First-principles data

crystal; space group; case; method; remark; result
F-43m ZnS(110) on R-3m B6As(10-11); -; -; r²SCAN+rVV10 with HSE06 band edges; -; "VBM of ZnS relative to B6As -0.686 eV; CBM of ZnS relative to B6As -0.673 eV"
Fe5Co4B2; I4_1/amd, No. 141; -; r²SCAN; -; "crystal density 7.91 g/cm^3; ΔE vs. competing phases 34 meV/atom; E_coh 5.17 eV per atom; total density of states (TDOS) at EF 0.39 per eV per atom"
LiCl(100)/Nd2O3(01-11) heterostructure; -; -; r²SCAN+rVV10 with HSE06 band edges; 4f levels left out; "VBM of LiCl relative to Nd2O3 -1.66 eV; CBM of LiCl relative to Nd2O3 0.959 eV"
CaO(100) grown on AlInN2(010) [wurtzite (10-10)]; -; -; r²SCAN+rVV10; -; "work of separation 1.10 J/m^2; shortest interfacial contact distance 2.23 Å; potential step due to the interface dipole -1.93 eV"
1L BiOCl supported on TiN(100); -; -; r²SCAN+rVV10; -; "rigid work of separation 0.542 J/m^2; interfacial spacing 2.90 Å; contact work function 2.89 eV; change in vacuum level upon adsorption of the 2D material 1.20 eV"
trigonal Si3N4(10-10) grown on CuGaS2(101); -; -; r²SCAN+rVV10; -; "work of separation 1.11 J/m^2; shortest interfacial contact distance 1.91 Å; potential step due to the interface dipole 0.00361 eV"
film of a-AlTaO4 on GaN; -; -; r²SCAN with hybrid band edges; a learned potential made the glass; VBM of GaN relative to AlTaO4 1.26 eV
Mg(0001) grown on NiGe(001); -; -; r²SCAN+rVV10; -; "work of separation 2.16 J/m^2; shortest interfacial contact distance 2.62 Å; Φ(Mg) − Φ(NiGe) -0.680 eV"
MgO(100)/cubic CdSe(110) heterostructure; -; -; r²SCAN+rVV10 with HSE06 band edges; -; "VBM of MgO relative to CdSe -1.12 eV; CBM of MgO relative to CdSe 4.18 eV"
CaCu2O4; I4_1/a, No. 88; partner: Pd(001); r²SCAN+rVV10; -; work of adhesion to Pd(001) (r2SCAN+rVV10) 1.84 J/m^2
Cu(110) grown on tetragonal ZrO2(101), lattice match 2; -; -; r²SCAN+rVV10; -; "shortest interfacial contact distance 2.00 Å; potential step due to the interface dipole 0.593 eV"
F-43m SiC(110) on F-43m GaP(110); -; -; r²SCAN+rVV10 with HSE06 band edges; -; "VBM of SiC relative to GaP -0.914 eV; CBM of SiC relative to GaP -0.902 eV"
Cr2AlC(0001) on CaS(100); -; -; r²SCAN+rVV10 with HSE06 band edges; this method failed a lab check: a barrier's change between two metals on one substrate; "n-type barrier height 0.0683 eV; p-type barrier height 3.33 eV"
β-Ga2O3/β-Al0.75In0.25GaO3 heterostructure (substrate: β-Ga2O3(001)); -; -; a dielectric-dependent hybrid + spin-orbit coupling; this method failed a lab check: barrier for holes; VBM of β-Ga2O3 relative to β-Al0.75In0.25GaO3 0.0126 eV
Ho3Pt2Al4; P-6, No. 174; -; GGA-PBEsol; -; K0 106 GPa
PtSn3O8; P2/m, No. 10; partner: Au(111), face: (2 0 1); r²SCAN; -; "r2SCAN work of adhesion to Au(111) 0.87 J/m^2; r2SCAN wetting ratio with Au(111) 0.50; r2SCAN interface energy with Au(111) 1.51 J/m^2"
AlN(11-20) grown on Nb2O5(100); -; -; r²SCAN+rVV10; -; "work of separation 2.65 J/m^2; shortest interfacial contact distance 1.81 Å; potential step due to the interface dipole -1.23 eV"
Mo2C(010) on BAs(110); -; -; r²SCAN+rVV10 with HSE06 band edges; this method failed a lab check: a barrier's change between two metals on one substrate; "n-type barrier height 1.62 eV; p-type barrier height 0.131 eV"
RbDyO2(10-14)/InTaO4(110) heterostructure; -; -; r²SCAN+rVV10 with HSE06 band edges; 4f levels left out; "VBM of RbDyO2 relative to InTaO4 1.43 eV; CBM of RbDyO2 relative to InTaO4 1.11 eV"
P41212 SiO2(100) on F-43m AlP(110); -; -; r²SCAN+rVV10 with HSE06 band edges; -; "VBM of SiO2 relative to AlP -3.13 eV; CBM of SiO2 relative to AlP 2.16 eV"
Ba2BN2F; R-3m; -; GGA-PBEsol; -; "calculated min. direct gap 2.88 eV; bandgap calculated with spin–orbit coupling (SOC) 2.21 eV"
RbI(110) grown on rhombohedral GeTe(11-20); -; -; r²SCAN+rVV10; -; "work of separation 0.257 J/m^2; shortest interfacial contact distance 3.30 Å; potential step due to the interface dipole -0.822 eV"
Cmcm ScGe(111) on P63/mmc BN(0001); -; -; r²SCAN+rVV10; -; "shortest interfacial contact distance 3.57 Å; potential step due to the interface dipole 0.394 eV"
RbMnF3(100) grown on cubic CuI(100); -; -; r²SCAN+rVV10; -; "work of separation 0.382 J/m^2; shortest interfacial contact distance 2.07 Å; potential step due to the interface dipole -0.675 eV"
LiAlGe(110) grown on SiC(110) (F-43m); -; -; r²SCAN+rVV10; -; "work of separation 2.41 J/m^2; shortest interfacial contact distance 2.06 Å; potential step due to the interface dipole -0.702 eV"
Fm-3m TiN(100) on Pm-3m BaZrO3(100), fit 2; -; -; r²SCAN+rVV10; -; "shortest interfacial contact distance 2.19 Å; potential step due to the interface dipole 0.679 eV"
Ta6AuIn; P4/mmm; -; r²SCAN; -; average volume per atom 18.2 Å^3/atom
In(110) on monoclinic ZrO2(11-1); -; -; r²SCAN+rVV10 with HSE06 band edges; this method failed a lab check: a barrier's change between two metals on one substrate; "n-type barrier height 1.26 eV; p-type barrier height 3.94 eV"
TaSi2(0001) grown on InSe(0001) (P-6m2); -; -; r²SCAN+rVV10; this method failed a lab check: work of separation; work of separation 0.618 J/m^2
Zr2W3Si; P4332; (310) surface; r²SCAN; -; work function 3.76 eV
Fm-3m MgS(100) on F-43m CuCl(100), fit 2; -; -; r²SCAN+rVV10; -; "work of separation 0.777 J/m^2; shortest interfacial contact distance 2.23 Å; potential step due to the interface dipole -0.394 eV"
Cmc21 Bi2SiO5(100) on Cmc21 Bi2GeO5(100), fit 2; -; -; r²SCAN+rVV10 with HSE06 band edges; -; "VBM of Bi2SiO5 relative to Bi2GeO5 0.0699 eV; CBM of Bi2SiO5 relative to Bi2GeO5 0.276 eV"